First-principles data

We ran PBE+D3(BJ) on AlB2As3 (P-3m1) and found that its volume per atom is 16.2 Å³ per atom.

When SnPbSi (#6) is calculated with PET-MAD-S 1.6 (machine-learned potential), the GH is 21.83 GPa and the E_VRH is 56.58 GPa.

When an ultrathin sheet of GeSb2Se4 is calculated with HSE06 hybrid DFT (remark: doubtful: the step to a band edge, which was taken from another method's bands, may not hold here), the theoretical VBM–CBM gap is 0.48 eV.

We ran DFT (PBEsol) on MgCdSn2O6 (Pmn21) (+0.75% biaxial strain in the (001) plane) and found that its longest O bond length in the first coordination shell is 2.431 Å and its strain along the (001) plane normal is -0.659 %.